Computed values

## substitutional S on the Al sublattice at the L12 Al3Sc Σ11[1-10](113) STGB, segregation site: most compressed Al, boundary area per solute atom = 1.11 nm²
r2SCAN meta-GGA results
remark: not checked against measurements
E_seg relative to a substitutional site in bulk Al3Sc (negative if bound): -0.45 eV

## substitutional P on Sc sites at the Al3Sc(111)/O-terminated α-quartz SiO2(0001) coincidence interface, solute replacing the most open Sc atom, one per 0.87 nm², 3:4 surface-cell coincidence, 30° rotation, strain on SiO2 1.7% and 1.7%
r2SCAN meta-GGA results
remark: not checked against measurements; an idealized interface, with no sites tried inside the SiO2; the partner has distorted; a lower structure may exist; the solute relaxes over 1 Å off that site
E_seg relative to a substitutional site in bulk Al3Sc (negative if bound): -2.45 eV

## Cu substituting for Al at the coincidence interface of Al3Sc(111) with Ti-terminated TiN(111), one solute atom per 0.87 nm², matched at 1:4 surface cells, rotated by 0°, TiN strained by -3.4% and -3.4%
RPBE results
remark: not checked against measurements; an idealized interface, with no sites tried inside the TiN
E_seg at the most stable segregation site, relative to a substitutional site in bulk Al3Sc (negative if bound): 0.21 eV